| formula | symmetry | system | method | remark | specific surface energy [J m-2] |
|---|---|---|---|---|---|
| D03 Ta₃W(111) surface | - | - | r2SCAN | - | 3.16 |
| Cu₃Al₂(011̄2) surface | R3̄m | - | r2SCAN | - | 1.41 |
| Mg₂ZnSe₂S(310) surface | Cmc2₁ | - | r2SCAN+rVV10 | - | 0.60 |
| Mn₆Co₅Ge(132) surface | Imm2 | - | r2SCAN | - | 2.20 |
| RuSi2 | Cmce | (101) surface | r2SCAN | - | 1.67 |
| ordered In₀.₀₆₂₅Ga₀.₉₃₇₅N(100) surface | Im3̄m | - | r2SCAN | - | 0.55 |
| K₃GaS₃(010) surface | P2₁/c | - | r2SCAN | - | 0.28 |
| LaGaBiSb(130) surface | C222₁ | - | r2SCAN+rVV10 | - | 0.82 |
| Rh3Zn2Sb | P-3m1 | (11-20) surface | r2SCAN | - | 1.24 |
| Ba6Ga5N | R-3c | (10-14) surface | r2SCAN | - | 0.52 |
| cadmium iodide(110) surface | I4̄2d | - | r2SCAN+rVV10 | - | 0.27 |
| Er4Pd3Cu | Pmm2 | (112) surface | r2SCAN | - | 1.29 |
| Zr₄ZnSi(111) surface | P4/mcc | - | r2SCAN | - | 1.97 |
| LiCu₇Ga₈O₁₆(1̄22) surface | P1 | - | r2SCAN | - | 0.98 |
| Ag8In7IrTe8Se8 | C2 | (11-1) surface | r2SCAN+rVV10 | perhaps lowered by a distortion | 0.46 |
| LiCu₆Au₁₂(0001) surface | R3̄ | - | r2SCAN | - | 1.01 |
| TiPt₂Cu(212) surface | P4/mmm | - | r2SCAN+rVV10 | - | 2.00 |
| La32AsN31 | Pm-3m | (210) surface | r2SCAN | - | 0.79 |
| Tm2PbTe | I41/amd | (101) surface | r2SCAN+rVV10 | - | 0.95 |
| La₃MgO(110) surface | Pm3̄m | - | r2SCAN+rVV10 | - | 1.24 |
| clinopyroxene zinc metasilicate(130) surface | - | - | r2SCAN | - | 1.00 |
| LaMgGa₃(112) surface | I4̄m2 | - | r2SCAN+rVV10 | - | 0.97 |
| Th₂Al₃Si(112̄0) surface | P6/mmm | - | r2SCAN | - | 1.27 |
| LuGaO₃(101̄1) surface | P6₃/mmc | - | r2SCAN | - | 1.35 |